First-principles data

In3Ga (Cmmm) was studied in r²SCAN, where its lattice parameter a equals 6.301 angstrom, its b equals 9.585 angstrom, its unit-cell parameter c equals 3.223 angstrom, its ρ equals 7.067 g cm⁻³, its average nearest-neighbor distance equals 3.150 angstrom and its smallest first-neighbour distance of indium equals 3.150 angstrom. Within GGA-PBEsol, HfZr3Ti2N6 (P-3m1) (+1% [11-20] uniaxial strain) is found to have a volume of 11.0 A^3/atom. Within LAK, Mg2Cd2HgS5 (R3m) (-1.5% [0001] uniaxial strain) is found to have a computed energy band gap of 1.64 eV. Ga2SeS (P-6m2) was studied in HSE06@PBE, where its computed energy band gap equals 1.82 eV.